Calculated properties

* monoclinic La2SiO5, Fe_Si, 1 in every 4 substituted: HSE06 calculated highest occupied to lowest unoccupied eigenvalue gap 2.679 eV, net spin magnetic moment per cell 4 Bohr magnetons, maximum local spin moment 3.055 Bohr magnetons
* YAgS2 (P212121): HSE06 calculated largest energy gap near the Fermi level 2.570 eV, calculated highest occupied to lowest unoccupied eigenvalue gap 2.570 eV
* Mg8Al15Ge (C2): r²SCAN-L density of states N(E) averaged over approximately EF ± 0.4 eV 0.429 states/eV per atom
* CaNiPN, film with its surfaces parallel to the (100) planes, about 7 Å thick, orientation given in the ordered crystal's axes, with barium in place of the outermost calcium: PBEsol work function 2.46 eV
* Y2Cu4SnGe3 (C222): LDA density of states N(E) averaged over approximately EF ± 0.4 eV 0.324 states/eV per atom
* Cu2CdSnSe4 (Fmm2): r²SCAN-L calculated band gap Eg 0.00 eV; vs lab value: Cu2CdSnSe4 (stannite, I-42m): band gap = 0.9 eV (298 K)
* Hf3Rh2PdGaAl2 (Cm), Mn substituting for Rh, 1 in 6: TM density of states N(E) averaged over approximately EF ± 0.4 eV 0.510 states/eV per atom
* wurtsalt ZnZrN2 (11-20) surface, d_slab = 9.8 Å: LDA (remark: doubtful: it includes the strain energy of another functional's geometry) E_surf 1.69 J/m2
* SiO2 (C2/m), As_O (site 8 of 8), 1 in every 24 substituted: HSE12s calculated largest energy gap near the Fermi level 2.670 eV, calculated highest occupied to lowest unoccupied eigenvalue gap 2.670 eV, net spin magnetic moment per cell 1 Bohr magnetons, maximum local spin moment 0.413 Bohr magnetons; vs lab value: undoped SiO2 (phase not stated): band gap = 9.0 eV (indirect)
* La2Pt3Zn4In (P-4m2), Zn_Pt (q = 0) (8-fold site), 30-site supercell, all Δμ = 0 relative to the elemental phases: HSE06 (remark: doubtful: it includes the strain energy of another functional's geometry) ΔEf 1.08 eV
* Sn2S3Te (P3m1), Sn_i (q = 0), simulation box of 24 atoms: rev-vdW-DF2 density of states N(E) averaged over approximately EF ± 0.4 eV 0.372 states/eV per atom
* Ba4In4AsP3 (Pm): SevenNet-0 (machine-learned potential) bulk modulus K 33 GPa
* Sc6RuCo (100) surface (I4/mmm), d_slab = 11.1 Å: AM05 (remark: doubtful) work function 2.76 eV
* InGa3Al2P3Sb2As (P1): r2SCAN density 4.498 g cm⁻³, average nearest-neighbor distance ⟨dNN⟩ 2.450 Å, lattice constant a 7.055 Å, unit cell dimension b 7.060 Å, c-axis length 7.877 Å, mean bond length at the In site for 4-fold coordination 2.641 Å
* B5P2AsBiSb (P1): PBEsol+D3(BJ) harmonic mean of the directional hole effective masses 0.353 m_e, enthalpy of mixing ΔH_mix from the P1 end members B5P2AsSb2 and B5P2AsBi2 0.098 meV per atom
* Y8Ag2Ga (100) surface (C2/m), d_slab = 8.4 Å: r2SCAN E_surf 1.23 J/m2
* La3NiIn3Ge2 (10-10) surface (P-62m), d_slab = 19.4 Å: optPBE-vdW work function 3.09 eV
* TaRu5Al4 (P4/mmm), Ir_Ru (next to 4 Al, 6 Ru and 4 Ta), 1 in every 20 substituted: r2SCAN lattice constant a 3.044 Å, c-axis length 14.95 Å, ⟨d⟩ from the doped site to its 14 NNs 2.834 Å, per-atom volume change ΔV/V0 0.136 %
* LaY4Al2 (10-11) surface (R-3m), d_slab = 9.0 Å: HISS (remark: doubtful: it includes the strain energy of another functional's geometry) E_surf 1.20 J/m2
* Pd3Cu5 (Cmmm), O_i (q = 0), 32-atom supercell, Pd-rich conditions: WC (remark: doubtful: it includes the strain energy of another functional's geometry) ΔEf -0.17 eV
* PbFCl-type CaFCl, Va_F (q = 0), simulation box of 48 atoms: HSE06 calculated largest energy gap near the Fermi level 4.759 eV, calculated highest occupied to lowest unoccupied eigenvalue gap 1.895 eV, net spin magnetic moment per cell 1 Bohr magnetons, maximum local spin moment 0.037 Bohr magnetons
* Sr7Au3 (P63mc), neutral Sr vacancy (site 2 of 3), 40-atom cell: r²SCAN+SOC density of states N(E) averaged over approximately EF ± 0.4 eV 0.762 states/eV per atom
* Fr2NaAlCl6 (110) surface (Fm-3m), d_slab = 7.3 Å: HSE06 ionization potential (IP) 7.41 eV
* Cu5Ge (100) surface (Cmmm), d_slab = 3.6 Å: r2SCAN E_surf 1.48 J/m2
* InGa3P3As (Amm2), Ge_Ga (next to 1 As and 3 P), 1 in every 12 substituted: r²SCAN+rVV10 (remark: doubtful) substitutional energy 1.72 eV
* cubic Laves phase YbRh2, Va_Yb (q = 0), simulation box of 24 atoms: r²SCAN+SOC (remark: doubtful; 4f moments left out) net spin magnetic moment per cell 2.706 Bohr magnetons
* La2ScPd4Sb3 (P-4m2), Ag_Pd (site 2 of 3), dopant: Ag, 6.25%: r2SCAN lattice constant a 4.468 Å, c-axis length 11.43 Å, ⟨d⟩ from the doped site to its 4 NNs 2.765 Å, per-atom volume change ΔV/V0 0.431 %
* Pd2Cu2Sn (010) surface (C2/m), d_slab = 8.0 Å: r²SCAN+SOC density of states N(E) averaged over approximately EF ± 0.2 eV 0.434 states/eV per atom
* TaSn2S3Se3 (P3m1), Br_Se (site 1 of 3), dopant: Br, 16.7%: OFR2 density of states N(E) averaged over approximately EF ± 0.4 eV 0.329 states/eV per atom
* Nb5Cu (P4/mmm): PBEsol bulk modulus K 181 GPa
* Y5Ni2Sn (Fmmm), Va_Y (q = 0) (14-fold site), simulation box of 32 atoms: LDA density of states N(E) averaged over approximately EF ± 0.4 eV 1.082 states/eV per atom
* MoSSe (R3m), two-dimensional crystal, 2L: HSE06+D3 (remark: doubtful) ionization potential (IP) 5.12 eV